Calculated properties

Task: estimate the RPBE//rev-vdW-DF2 result for the reaction Mo(N(CH3)2)4* → Mo(N(CH3)2)3* + N(CH3)2* on Mo(110) (remark: this method puts whole depositions too far uphill).
Answer: Δ_rE for separately adsorbed species -2.10 eV

Task: estimate the optB88-vdW//rev-vdW-DF2 result for the dissociation of adsorbed CH₃CH₂OH into adsorbed CH₃CH₂O and H on Co(0001) (remark: not checked against measurements).
Answer: Δ_rE for separately adsorbed species -0.82 eV

Task: estimate the RPBE//rev-vdW-DF2 result for the dissociation of adsorbed CH₃C(C)CH₃ into adsorbed CH₃C(C)CH₂ and H on Ru(101̄1) (remark: not checked against measurements).
Answer: Δ_rE for separately adsorbed species -0.21 eV

Q: What does optB88-vdW//rev-vdW-DF2 give for H elimination from adsorbed cyclo[C(CHCH₃)CCCHCH] to adsorbed cyclo[C(CHCH₂)CCCHCH] plus adsorbed H on the Si-terminated NiSi₂(111) surface (remark: not checked against measurements)?
A: The Δ_rE for separately adsorbed species is 0.29 eV.

Q: What does optB88-vdW//r²SCAN+rVV10 give for the reaction O-H* + Ru(tmm)(CO)3 → O-Ru(CO)3(tmm·H)* (Ru(tmm)(CO)3 = tricarbonyl(trimethylenemethane)ruthenium) on OH-terminated amorphous HfO₂ (6.7 OH nm⁻²) (surface cell area 1.19 nm²) (remark: not checked against measurements; one patch of a glass that a learned potential made)?
A: The ΔE, separated reactants → adsorbed products is -0.71 eV.

Task: estimate the rev-vdW-DF2 result for the reaction SiHI2* → SiI2* + H* on Si-terminated C49-TiSi2(021) (axes a < c < b) (remark: not checked against measurements; the surface itself rearranges; an adsorbate has partly split).
Answer: Δ_rE for separately adsorbed species -0.12 eV

Q: What does rev-vdW-DF2 give for breakdown of CCN already adsorbed on rhodium (211) into CN* and adsorbed C (remark: not checked against measurements)?
A: The Δ_rE for separately adsorbed species is -1.11 eV.

Q: What does optB88-vdW//rev-vdW-DF2 give for AlH₃Cl(ads) → AlH₂Cl(ads) + H(ads) on Al₃Sc(111) with mixed Al/Sc termination (remark: this method puts whole depositions too far uphill)?
A: The Δ_rE for separately adsorbed species is -0.41 eV.

Q: What does r²SCAN+rVV10//rev-vdW-DF2 give for the reaction Ir(cyclo[CH2CHCHCHCHCH])* → Ir* + cyclo[CH2CHCHCHCHCH]* on Ir(111) (remark: this method puts whole depositions too far uphill)?
A: The Δ_rE for separately adsorbed species is 0.00 eV.

Task: estimate the RPBE//rev-vdW-DF2 result for the reaction Ru(C6H6)* → Ru* + C6H6* on Ru/Si-terminated CsCl-type RuSi(110) (remark: this method puts whole depositions too far uphill).
Answer: Δ_rE for separately adsorbed species 2.06 eV

Task: estimate the optB88-vdW//r²SCAN+rVV10 result for the reaction [C4H10O3P]* + Ru(tmm)(CO)3 → [C4H10O3P]Ru(tmm)(CO)2* + CO (Ru(tmm)(CO)3 = tricarbonyl(trimethylenemethane)ruthenium) at a full inhibitor layer of butylphosphonic acid (bound by BuPO3H2 + OH* → PC4H10O3* + H2O; 3.4 per nm²), less one molecule per cell, on OH-terminated amorphous TiO₂ (4.1 OH nm⁻²) (surface cell area 1.46 nm²) (remark: not checked against measurements; one patch of a glass that a learned potential made; the reference layer relaxed to a lower form).
Answer: reaction energy from the separated reactants to the separated products 0.77 eV

Task: estimate the r²SCAN+rVV10 result for the reaction O-H* + HfCp(OMe)3 → O-Hf(OMe)3* + CpH (HfCp(OMe)3 = (cyclopentadienyl)trimethoxohafnium) on Cu2O(100) with 5.6 bridging OH per nm² (a model of copper's native oxide) (1.43 nm² cell) (remark: not checked against measurements).
Answer: ΔE, separated reactants → adsorbed products -1.26 eV, reaction energy from the separated reactants to the separated products -0.74 eV and E_des of the gaseous product 0.52 eV

Q: What does r²SCAN+rVV10 give for the reaction OH* + toluidine → C7H8N* + H2O (toluidine = p-toluidine) on SiOCH, modeled as methylated amorphous SiO₂ with 2.8 Si-CH₃ and 1.4 OH per nm² (surface cell area 1.45 nm²) (remark: not checked against measurements; one patch of a glass that a learned potential made; the slab may have a lower form)?
A: The ΔE, separated reactants → adsorbed products is -0.17 eV, the reaction energy from the separated reactants to the separated products is 0.18 eV and the E_des of the gaseous product is 0.35 eV.

Q: What does rev-vdW-DF2 give for Ta(CH₃)₂* → Ta(CH₃)* + CH₃* on TaN(101̄1) (ε phase, N-term.) (remark: this method puts whole depositions too far uphill)?
A: The Δ_rE for separately adsorbed species is 0.16 eV.

Q: What does ωB97M-V//r²SCAN+rVV10 give for the reaction Cl* + SiH3Cl → H* + SiH2Cl2 on Si(100)-(2×1):Cl with one Cl per dimer atom (surface cell area 1.18 nm²) (remark: not checked against measurements)?
A: The ΔE, separated reactants → adsorbed products is -0.39 eV, the reaction energy from the separated reactants to the separated products is -0.08 eV and the E_des of the gaseous product is 0.31 eV.

Q: What does rev-vdW-DF2 give for CH₂N* → HCN* + H* on the Si-terminated TaSi₂(101̄2) surface (remark: not checked against measurements; the surface itself rearranges)?
A: The Δ_rE for separately adsorbed species is 0.28 eV.

Q: What does optB88-vdW//rev-vdW-DF2 give for the reaction Mo((CH3)3CNH)(NH)* + H* → Mo(NH)* + (CH3)3CNH2* on Mo/N-terminated β-Mo2N(001) (remark: this method puts whole depositions too far uphill; the program warned about an electronic state)?
A: The Δ_rE for separately adsorbed species is 1.20 eV.

Q: What does rev-vdW-DF2 give for CH₃C(CH)CH₃* → CH₃C(C)CH₃* + H* on the Al-terminated Al₃Ti(110) surface (remark: not checked against measurements)?
A: The Δ_rE for separately adsorbed species is 0.17 eV.

Task: estimate the optB88-vdW//rev-vdW-DF2 result for the reaction Al(C2H5)F* → Al(C2H5)* + F* on Al/Co-terminated CoAl(110) (remark: this method puts whole depositions too far uphill).
Answer: Δ_rE for separately adsorbed species 0.59 eV

Q: What does rev-vdW-DF2//r²SCAN+rVV10 give for the reaction [C5H7O2]* + WCl5 → Cl* + [C5H7O2]WCl4 at a full inhibitor layer of acetylacetone (enol) (bound by Hacac + OH* → C5H7O2* + H2O; 3.6 per nm²) on OH-terminated amorphous Al₂O₃ (7.2 OH nm⁻²) (surface cell area 1.11 nm²) (remark: not checked against measurements; one patch of a glass that a learned potential made; the slab has a lower form)?
A: The reaction energy from the separated reactants to the separated products is -0.44 eV.

Q: What does optB88-vdW//rev-vdW-DF2 give for the reaction W(CH3)Cl4* → WCl4* + CH3* on W(110) (remark: this method puts whole depositions too far uphill)?
A: The Δ_rE for separately adsorbed species is -0.50 eV.

Task: estimate the RPBE//rev-vdW-DF2 result for the reaction CH3C(CH2)NC(CH3)N* → CH3C(CH2)N* + CH3CN* on Cu(111) (remark: not checked against measurements).
Answer: Δ_rE for separately adsorbed species 0.66 eV

Q: What does r²SCAN+rVV10 give for the etch step XeF2(g) → F (on 1 Al) + XeF (on 1 Ni) (XeF2 breaking its Xe-F bond) on bare NiAl(110) surface (0.92 nm² supercell) (remark: not checked against measurements)?
A: The reaction energy ΔE_r from the isolated reactants to the product is -2.73 eV.

Task: estimate the optB88-vdW//rev-vdW-DF2 result for AlH(CH₃)₂I* + TaI₄* → Ta(CH₃)I₄* + AlH(CH₃)I* on Al₃Ta(110) (Al termination) (remark: this method puts whole depositions too far uphill).
Answer: Δ_rE for separately adsorbed species 0.73 eV